Computed values

GaN, O–Fe complex (O_N–Fe_Ga), charge 0, spin 2, about Cs symmetry, nucleus: Ga with 4 N at 1.90 to 1.96 Å, 3.28 Å from the atom with the most spin
functional: DD-PBE0 on HSE06 geometries
remark: the isotropic part lacks core polarization
isotropic hyperfine parameter a(⁶⁹Ga): -3.79 MHz
anisotropic part (A∥ − a_iso)/2 of the ⁶⁹Ga hyperfine interaction: 0.51 MHz

beta-Ga2O3, Ga-site W (W_Ga), charge +1, spin 1, on the Ga site with 6 O at a mean 2.00 Å, about C1 symmetry, nucleus: Ga with 4 O at 1.82 to 1.86 Å, 3.41 Å from the atom with the most spin
functional: PBEsol on HSE06 geometries
remark: the isotropic part lacks core polarization
isotropic hyperfine parameter a(⁶⁹Ga): 69.2 MHz
anisotropic part (A∥ − a_iso)/2 of the ⁶⁹Ga hyperfine interaction: 1.79 MHz